* H-covered Si(001)-2×1 with rebonded SB steps, reaction SnH4(g) + H* → SnH3* + H2(g) (exchange with a surface group; the two bonds swap partners) at a surface Si atom that is rebonded to a step, 4.73 nm² cell: transition-state theory on HSE06-D3(BJ)//r2SCAN+rVV10 (remark: not checked against measurements; a lower path may exist) log10 of the gas-surface reaction rate in s⁻¹ per free site at a reactant gas pressure of 1 Torr and 400 °C -11.1, log10 of the gas-surface reaction rate in s⁻¹ per free site at a reactant gas pressure of 1 Torr and 600 °C -7.7, log10 of the gas-surface reaction rate in s⁻¹ per free site at a reactant gas pressure of 1 Torr and 800 °C -5.5, log10 of the gas-surface reaction rate in s⁻¹ per free site at a reactant gas pressure of 1 Torr and 1000 °C -3.9, log₁₀ of the first-order rate constant for reaction from the adsorbed state, in s⁻¹, at 400 °C -4.1, log₁₀ of the first-order rate constant for reaction from the adsorbed state, in s⁻¹, at 600 °C -0.3
* fluorinated rutile SnO2(110) slab with 9.3 surface F per nm², reaction SnH2* + F* + SiH4(g) → SnH3* + SiH3F(g) at a top Sn atom (originally bonded to 5 O and 1 F), A = 1.29 nm² per surface cell: ωB97M-V//r2SCAN+rVV10 (remark: not checked against measurements; a state may be metastable; sensitive to the slab's thickness) ligand-uptake reaction energy 0.92 eV
* (001)-oriented polar orthorhombic HfO2 film (space group Pca2_1) between two short-circuited RuAl(110) electrodes, 8 cation layers, mismatch taken up by straining the CsCl-type RuAl, abrupt interfaces, no domain walls, P = 0 taken at cubic fluorite: r2SCAN+rVV10 (remark: not checked against measurements) out-of-plane electric field in the film (negative when opposite to the polarization) 2.6 MV/cm
* Si4O5N2 on (001)-oriented Si, Si dangling bond (backed by three Si, a model of the Pb1 centre) near the interface, at a depth of 1.1 Å in the Si from interface 2: TASK (remark: one site in one model; the same calculation in HSE06 failed its lab check) energy of the 0/-1 charge transition level above the valence-band maximum of silicon 0.98 eV
* reaction Zr(N(CH3)2)4* → Zr(N(CH3)2)3* + N(CH3)2* on Si-terminated ZrSi2(021) (axes c < a < b): RPBE//rev-vdW-DF2 transition-state energy relative to the gas-phase reactant 0.47 eV
* one Ar atom on free-standing monolayer 1H-MoS2 with two neighbouring S vacancies in the upper face: RPBE-D3(0) on r2SCAN+rVV10 geometries (remark: r2SCAN+rVV10 missed its lab check on the few such cases measured) adsorption energy (in its physisorption well on the upper side, negative if bound) -0.128 eV
* ZrTe [P-6m2, No. 187], r2SCAN-relaxed structure: r2SCAN + Boltzmann transport with a constant relaxation time (remark: this method missed its lab check on Hall coefficients for a constant mean free path; its Fermi surface is small, so slight doping could change this greatly; a component's sign depends on the scattering that is assumed) low-field ordinary Hall constant at 295 K for a field applied along the a direction (positive if hole-like) 438 ×10⁻¹⁰ m³/C, weak-field ordinary Hall constant at 295 K for a c-axis field (positive if hole-like) 194 ×10⁻¹⁰ m³/C, ordinary Hall coefficient R_0 in the weak-field limit at 295 K, averaged over directions (negative for electron-like carriers) 357 ×10⁻¹⁰ m³/C
* amorphous oxide with a metal composition of In:Ga:Zn = 1:3:2, O atom (bonded to 2 In and 1 Ga; 3.45 Å from the defect) at an O vacancy holding two H (charge +2; as one H on metal and a hydroxyl; the missing O was bonded to 2 In, 1 Ga and 1 Zn; nearest metals Ga at 1.7 Å, In at 2.2 Å, Zn at 2.6 Å, In at 2.7 Å and Ga at 3.7 Å): HSE06 on r2SCAN geometries (remark: such values missed their lab check; a learned potential made the glass) C_Q(¹⁷O) 4.89 MHz